{"formula": "AsS2", "sg": "No. 12", "xc": "HSE06+D3", "mean distance from the As site to its 5 nearest neighbours [Å]": 2.514}